* Hf$_{3}$NbAl$_{2}$C$_{2}$ in P3m1, No. 156: GGA-PBEsol electronic density of states near the Fermi level (within about 0.4 eV) 0.339 states/eV per atom
* Ca2CuFeO3S in P4/nmm, (100) surface, 3.7 Å film: GGA-PBEsol γ$_{surf}$ 0.78 J/m2
* Cd$_{2}$ZnSeTe$_{2}$(100) surface in Cmc2$_{1}$, No. 36, 6.6 Å film: r2SCAN+D3(BJ)-ATM γ$_{surf}$ 0.39 J/m2
* body-centered tetragonal In, gold substitutional, 1 in 32: GGA-PBEsol (remark: doubtful: the k-mesh, or the interpolation on it, may be too coarse) length of lattice vector a 3.167 Å, cell length c 5.027 Å